Crystal & Space group & System & Functional & Remark & Result \\
\hline
changchengite (IrBiS) & - & - & r²SCAN & - & volume per atom 19.7 Å³ per atom \\
Fe3Ni & R-3m & (0001)-oriented surface, 4.0-Å-thick slab & HSE06 & - & calculated energy gap 0.00 eV \\
HfTeSe4 & C2/m & 2D form, 1-layer-thick film & HSE06+D3 & - & cleaving energy 0.23 J/m^2 \\
Zr2NiP2 & P6_3/mmc & (10-10)-oriented surface, 6.5-Å-thick slab & r²SCAN & doubtful & density of electronic states g(E) within roughly 0.2 eV on either side of the Fermi level 0.429 states/eV per atom \\
MgAgCuIn & F-43m & - & HSE06 & - & density of electronic states g(E) within roughly 0.2 eV on either side of the Fermi level 0.172 states/eV per atom; average Fermi velocity 16.21 10⁵ m/s \\
BaBi2O6 & P-31m & - & PBEsol & doubtful & mh* (harmonic average over directions) 4.024 m₀ \\
Ti6Ni2N & C2/m & (100)-oriented surface, 20.1-Å-thick slab & LDA & - & density of electronic states g(E) within roughly 0.2 eV on either side of the Fermi level 1.067 states/eV per atom \\
Mg4Au3Ga & P4/mmm & Zn substituting for Ga, 1 in 4 & BEEF-vdW & doubtful: it includes the strain energy of another functional's geometry & substitution energy E_sub -0.05 eV \\
Mg2SeI2 & R-3m & 2D form, 3 layers thick & rMS-RPBEl & - & CBM depth below vacuum 3.01 eV \\
Mn3C2 & R-3c & - & PBEsol & - & density of electronic states g(E) within roughly 0.2 eV on either side of the Fermi level 0.693 states/eV per atom; near-EF spin polarization 2.14 %; maximum local spin moment 1.760 μ_B \\
K2TlFeO4 & I-4 & Pb substituting for Fe, 1 in 4 & r2SCAN50 & not the ground state; doubtful & calculated largest spacing between adjacent energy levels near the Fermi level 2.868 eV; calculated gap between the highest occupied and lowest unoccupied levels 2.868 eV \\
CaYAuSn & F-43m & - & optB88-vdW & - & calculated energy gap 0.00 eV \\